Calculated properties

MoSSe, two-dimensional (2D) nanosheet
functional: SCAN
remark: doubtful
ionization energy: 6.3 eV

Y2ScAlN4 [C2/m, monoclinic]
functional: r2SCAN
E_form: -1.7 eV atom⁻¹

CsMnSb [P4/nmm, tetragonal], lattice parameters set to RbMnSb values
functional: GW (G0W0 from HSE06)
calculated band gap Eg: 1.1 eV

Bi4O3Te3 [R3m]
functional: rev-vdW-DF2
electron effective mass m*: 0.19 m0

monoclinic BaBiO3 [C2/m, monoclinic], +1.5% uniaxial deformation along [001]
functional: r2SCAN
lattice parameter a: 10.68 Å
b-axis length: 6.119 Å
c lattice constant: 6.308 Å
ρ_calc: 7.838 g/cc
average nearest-neighbor distance: 2.268 Å
shortest Bi–neighbor distance in the first coordination shell: 2.131 Å
observed: BaBiO3 (perovskite, C2/m): a = 4.354 Å (pseudo-cubic cell parameter of monoclinic crystal, powder x-ray diffraction, on the paper's own axes); unstrained BaBiO3 (orthorhombic): density 7.88 g/cm³

CdSnO3 [R-3c]
functional: SevenNet-0+D3(BJ) (machine-learned potential)
bulk modulus: 165 GPa
observed: CdSnO3 (phase not stated): bulk modulus 185 GPa

Cr2ZrTiN4 [C2/m, monoclinic], 120° spiral spin structure
functional: PBEsol
calculated band gap Eg: 0.0 eV

Pd9AgBi2 [P4/mmm, tetragonal], pressurized to 2 GPa
functional: r2SCAN
DOS near EF (about ±0.4 eV): 0.594 states/eV per atom

InGa6As4Sb3 [Cm]
functional: PET-OMat-S (machine-learned potential)
remark: without LO-TO splitting
ω_max(Γ): 241 1/cm

NiAgAl4 [P4/mmm]
functional: WC
DOS near EF (about ±0.2 eV): 0.356 states/eV per atom

FeSi-type CrGe, ferromagnetic alignment
functional: HSE06
DOS near EF (about ±0.2 eV): 0.286 states/eV per atom
near-EF spin polarization: -98.03 %
largest atomic spin magnetic moment: 2.039 μ_B

CaMnCl6 [R-3, rhombohedral]
functional: PBEsol
average volume per atom: 23 Å³ per atom